DFT results

formula	symmetry	case	functional	result
barium yttrium copper oxide Ba2YCu4O8	Cmmm	lithium on the copper site (site 1 of 2), with 25% lithium	HSE12s	density of electronic states g(E) within roughly 0.4 eV on either side of the Fermi level 0.099 states/eV per atom
Ta2WS5Se	Cm	tellurium on the sulfur site (site 3 of 3), 1/20 substitution	r²SCAN+D3(BJ)	density of electronic states g(E) within roughly 0.4 eV on either side of the Fermi level 0.493 states/eV per atom
Ru-Ir-Cu-Al compound Ru2Ir2CuAl3	R-3m	(11-20)-oriented surface, 8.4 Å thick film	hybrid DFT (HSE06)	theoretical band gap Eg 0.00 eV
B8 BaO	-	(10-10)-oriented surface, 9.7 Å thick film	DFT (PBEsol)	surface energy γ 0.65 J/m2